Calculated properties

At the HSE06 level, the (010) surface plane of ErSeO3Cl [Pnma] (6.9 Å film) (remark: doubtful) shows a calculated band gap of 5.39 eV.
According to r2SCAN, ZrTiCu2Si4 [P4mm] has a lattice constant a of 3.630 Å and a lattice constant c of 8.809 Å.
According to HSE06, lithium barium silver phosphide (LiBa2AgP2) [P-6m2] has a volume of 25.8 Å³ per atom.
According to r2SCAN+rVV10, a neutral Ni vacancy (next to 8 Ni and 4 Sb) in Ni6InSb [P4/mmm] (32-atom cell) (remark: doubtful: the average over energy may be far from the value at the Fermi level itself, and can even change the other way) has a density of states within about 0.4 eV of the Fermi level of 0.813 states/eV per atom.
At the PET-MAD-S 1.6 (machine-learned potential) level, the (100) surface plane of intermetallic CaZn3Al [I4mm] (8.3 Å film) shows a surface energy of 1.05 J/m².
According to r2SCAN+D3(BJ)-ATM, neutral interstitial O in intermetallic Nb2MoGa2 [P4/mbm] (30-atom cell) has a density of states within about 0.4 eV of the Fermi level of 0.411 states/eV per atom.
At the r2SCAN level, SrAg2Te2 [I4/mmm] shows a mean electron effective mass of 0.24 electron masses.
According to LDA, Al on the Pb site in intermetallic TiPdPb [F-43m] (1 in 8) (remark: doubtful) has a net spin moment of the cell of 0.000 μB and a largest spin moment on one atom of 0.000 μB.
According to rSCAN, Mg2Ga2AlVS6Se2 [Cm] has a largest spin moment on one atom of 1.838 μB and a median energy of the optical transitions of 6.129 eV.
According to LDA, intermetallic NaBi2 [Fd-3m] (remark: doubtful) has a density of states within about 0.4 eV of the Fermi level of 0.279 states/eV per atom.
At the TM level, NaLiScSbS4 [P2/m] shows a volume of 19.8 Å³ per atom.
At the vdW-DF3-opt1 level, the (100) surface plane of intermetallic V2Mo5 [C2/m] (9.6 Å film) shows a density of states within about 0.2 eV of the Fermi level of 0.931 states/eV per atom.
According to optB88-vdW, Br substituting for Se in Pd3Se2 [R3] (1 in 14) has a density of states within about 0.4 eV of the Fermi level of 0.419 states/eV per atom.
According to r2SCAN, Cu14ZnGe [Amm2] has a density of states within about 0.4 eV of the Fermi level of 0.296 states/eV per atom.
According to PBEsol, Pb on the Au site in L10 AuCu [P4/mmm] (1 in 16) has a density of states within about 0.4 eV of the Fermi level of 0.288 states/eV per atom.
According to HISS, the (001) surface plane of zirconium sulfide (ZrS2) [Fd-3m] (5.1 Å film) (remark: doubtful: it includes the strain energy of another functional's geometry) has a surface energy of 0.55 J/m².
At the r2SCAN+SOC level, As on the P site (5-fold site) in lanthanum iridium copper phosphide (La2Ir4CuP3) [P-4m2] (1 in 9) (remark: doubtful: it includes the strain energy of another functional's geometry) shows a substitution energy of 0.57 eV.
At the r2SCAN level, intermetallic BaCu2In [R-3m] shows a density of states within about 0.2 eV of the Fermi level of 0.537 states/eV per atom and a mean Fermi velocity of 5.543 10⁵ m/s.
At the r2SCAN+SOC level, neutral Se on the Sb site (site 2 of 2) in Sc5Sb4Se [Immm] (30-atom cell) shows a density of states within about 0.4 eV of the Fermi level of 0.349 states/eV per atom.
According to PBEsol+DMFT, Si on the Fe site (next to 8 Fe) in D03 Fe3Ga (4.17% Si) has a largest lasting moment of a d shell in the paramagnet of 2.266 μB and a largest instantaneous moment of a d shell of 2.571 μB.
At the HSE06 level, Zn on the In site in indium tin antimonide (InSnSb) [P3m1] (1 in 9) shows a density of states within about 0.4 eV of the Fermi level of 0.380 states/eV per atom.
According to PBEsol, a (11-20) slab of yttrium platinum telluride (Y2PtTe) (about 10 Å thick (on the ordered crystal's own axes)) has a work function of 3.47 eV.
According to PBEsol, the (001) surface of Mg8In3 [C2/m] (11.1 Å film) has a surface energy of 0.77 J/m².
At the PBEsol level, intermetallic YLu2Sc3Pd6 [Immm] shows a mean distance from Lu to its 8 nearest neighbours of 2.881 Å.
According to PBEsol, In substituting for Mg in MgLa5Sc2 [I4mm] (1 in 4) has a substitution energy of -0.86 eV.
At the PBEsol level, the (11-20) surface of CeAgGe [P63mc] (4.5 Å film) shows a mean distance to the nearest neighbour of 2.798 Å, a distance between the film's outermost nuclei of 2.672 Å and a shortest distance between two atoms of 2.682 Å.
At the PBEsol level, a neutral Zr monovacancy (site 1 of 2) in zirconium oxide (Zr2O) [P312] (36-atom cell) shows a density of states within about 0.4 eV of the Fermi level of 0.507 states/eV per atom.
At the r2SCAN level, intermetallic Ta2Nb5 [C2/m] shows a lattice constant a of 9.907 Å, a lattice constant b of 4.674 Å and a lattice constant c of 5.475 Å.
At the HSE06 level, the (001) surface plane of intermetallic VMo11 [Immm] (6.6 Å film) shows a work function of 4.85 eV.
According to HSE06, Pt on the Al site in double perovskite Sr2AlTaO6 (1 in 4) has a calculated widest gap near the Fermi level of 2.387 eV and a calculated gap between filled and empty levels of 0.000 eV.
At the r2SCAN level, KAlSTe [I212121] shows a bulk modulus of 27 GPa.
At the HSE06 level, the (010) surface plane of intermetallic TiTaMo3 [Fmm2] (9.1 Å film) (remark: doubtful: it includes the strain energy of another functional's geometry) shows a surface energy of 2.71 J/m².